Computed values

- the reaction cyclo[CH2CH2CHCHCH2CHCHCH]* → cyclo[CCHCH2CH2CHCHCH2CH]* + H* on Pt(111): r2SCAN+rVV10//rev-vdW-DF2 (remark: the same calculation in rev-vdW-DF2 missed its lab check) forward activation barrier from the adsorbed reactant 0.60 eV